Simulation summary

Formula  Symmetry  Theory  Result
La3Pt4Al7  C2/m  r²SCAN  La 5d contribution to N(E_F) in states per eV per La atom 0.72; La 4f contribution to N(E_F) in states per eV per La atom 0.079; Pt 5d contribution to N(E_F) in states per eV per Pt atom 0.18; Al 3p contribution to N(E_F) in states per eV per Al atom 0.40
SrCuVO5H  P212121  r²SCAN  first-neighbor distance r(O–H) 0.98 Å; first-neighbor distance r(V–O) 1.70 Å; first-neighbor distance r(Cu–O) 1.91 Å; first-neighbor distance r(Sr–O) 2.51 Å
CrY4OS6  Pmn21  r²SCAN  hole eff. mass (c direction) 2.8 m₀; hole mass along the a-axis 5.6 m₀
CuLu2O4  I4/mmm  r²SCAN  ab-plane hole mass 0.32 m₀
CH3I  Pnma  r2SCAN+rVV10  energy spacing of the two uppermost valence bands 0.00 eV
LaPdAgSn2  P4/nmm  r²SCAN  ε_2^inter(3 eV) 11; ε_2^inter(5 eV) 7.6
Eu4Cl9  C2/c  r2SCAN+rVV10  V/N 25.9 Å3/atom
InZn5Ag7  Imm2  r²SCAN  ε_2^inter(3 eV) 6.5; ε_2^inter(5 eV) 3.0